HgZn3S2Te2 in R3m
functional: r²SCAN
formation energy: -0.56 eV per atom

YScCu2O2Se2 in P4mm
functional: SevenNet-0+D3(BJ) (machine-learned potential)
formation energy: -1.96 eV per atom

Zr2Sn in I4/mmm
functional: HSE
formation energy: -0.50 eV per atom

CaCd2Ag2 in I4/mmm
functional: MS-B86bl
formation energy: -0.16 eV per atom

K2GeCl6 in I4/m
functional: r²SCAN
formation energy: -1.60 eV per atom

CaSnO3 in Imma
functional: GGA-PBEsol
formation energy: -2.35 eV per atom

In5Sb3S3 in Pmm2
functional: GGA-PBEsol
formation energy: -0.23 eV per atom

YNiGa2Al4 in P4/mmm
functional: DFT-LDA
formation energy: -0.52 eV per atom

ordered Zr0.5Ti0.5N in P-3m1
functional: r²SCAN-L
formation energy: -1.74 eV per atom

Fr2MoAgCl6 in Fm-3m
functional: r²SCAN
formation energy: -1.57 eV per atom

OsOBr2 in Immm
functional: RPA@r²SCAN
formation energy: -0.55 eV per atom

CuAlSTe in I2_12_12_1
functional: DFT-LDA
formation energy: -0.54 eV per atom

antimony oxysulfide in Cmc2_1
functional: rVV10
formation energy: -0.68 eV per atom

CuNiSn4 in P4/mmm
functional: DFT-LDA
formation energy: -0.02 eV per atom

Ga4Al2AsP5 in Cm
functional: r²SCAN
formation energy: -0.57 eV per atom

SrCoO6I in P312
functional: r²SCAN
formation energy: -1.44 eV per atom